SiC (P63mc, hexagonal), Ni_Si at an a-type edge threading dislocation, 4H stacking, [0001] line with b = 1/3⟨11-20⟩, glide on (1-100), lowest-energy reconstruction found for the core, single defect per 10.1 Å length of dislocation by DFT-r2SCAN => distance from Ni to its nearest atom (in the bulk, charge -1) 1.97 Å, Löwdin charge of Ni (in the bulk, charge -1) 1.12 e, Hirshfeld moment of Ni (in the bulk, charge -1) 1.58 μB
Si (Fd-3m), interstitial Ni at the perfect 60° dislocation, Burgers vector 1/2⟨110⟩, line along ⟨110⟩, glide plane (111), core structure: glide set, with a 5/7 ring and its core atoms paired along the line, one defect per 15.4 Å of line by DFT-r2SCAN => distance from Ni to its nearest atom (at the core, charge 0) 2.25 Å, Löwdin charge of Ni (at the core, charge 0) 0.55 e, distance of its best site from the core's centre (charge 0) 3.6 Å, excess Voronoi volume of its best site in the clean core (charge 0) 1.5 %